First-principles data

- TiNi6Ga [P4/mmm]: DFT (r2SCAN) second-highest principal plasma energy divided by the highest 1, solar absorptance of a flat surface 35 %, daylight transmittance at a film thickness of 200 nm 0.00 %, −ε′/ε″ (555 nm) 0.40, R(555 nm) 65 %, reflectance difference between polarizations at 555 nm 3 points
- Ba2NiRuO6 [Fm-3m]: DFT (r2SCAN) largest site-resolved magnetic moment 1.68 μB, magnetic polarization J 0.36 T, magnitude of the spin polarization at the Fermi level 100 %, energy gain of the FM state over the most stable alternative spin configuration 12 meV per magnetic atom
- Pb3V2O8 [C2]: hybrid DFT (HSE06) calculated E_g 4.21 eV
- VSCl [C2/m]: r2SCAN+rVV10 shear modulus 20 GPa, elastic modulus 51 GPa